Computed values

B–H bond scission of BH* to B* + H* over Mo(321) by r2SCAN+rVV10//rev-vdW-DF2 (remark: the same calculation in rev-vdW-DF2 missed its lab check) -> activation energy (Ea) relative to the adsorbed reactant state 0.36 eV
dissociation step *BHOH → *BH + *OH on the (0001) facet of Ru by RPBE//rev-vdW-DF2 (remark: a bond is so stretched that an adsorbate may be little more than its pieces) -> activation energy (Ea) relative to the adsorbed reactant state 1.85 eV
reaction Al(C2H5)(acac)* → Al(acac)* + C2H5* on Al/Sc-terminated Al3Sc(111), acac: acetylacetonate by RPBE//rev-vdW-DF2 -> activation energy (Ea) relative to the adsorbed reactant state 0.55 eV
the reaction cyclo[CH2CH2CH2CH2CH2]* → cyclo[CH2CH2CH2CH2CH]* + H* on Ir(211) by rev-vdW-DF2 (remark: this method missed its lab check) -> activation energy (Ea) relative to the adsorbed reactant state 0.31 eV, transition-state level on the energy profile, with the gas-phase reactant as zero -0.43 eV
dissociation step *Rh(CH2CHCH2)(CH2CHCH) → *Rh(CH2CHCH2) + *CH2CHCH on the (211) facet of Rh by r2SCAN+rVV10//rev-vdW-DF2 (remark: the same calculation in rev-vdW-DF2 missed its lab check; the saddle has no imaginary mode on a rigid slab; the slab's lower magnetic state isn't used) -> activation energy (Ea) relative to the adsorbed reactant state 0.26 eV
elementary step MoF6* + * → MoF5* + F* on tetragonal MoSi2(112) with Si termination by r2SCAN+rVV10//rev-vdW-DF2 (remark: the same calculation in rev-vdW-DF2 missed its lab check; the saddle is mainly another motion than the bond's breaking) -> activation energy (Ea) relative to the adsorbed reactant state 0.43 eV, transition-state level on the energy profile, with the gas-phase reactant as zero -2.73 eV
the reaction C2* → 2 C* on W(110) by rev-vdW-DF2 (remark: this method missed its lab check) -> activation energy (Ea) relative to the adsorbed reactant state 1.89 eV
bond scission in CHOH* to give CH* and OH* on NiSi(010) with a mixed Ni–Si termination (axis convention b < a < c) by r2SCAN+rVV10//rev-vdW-DF2 (remark: the same calculation in rev-vdW-DF2 missed its lab check) -> activation energy (Ea) relative to the adsorbed reactant state 0.31 eV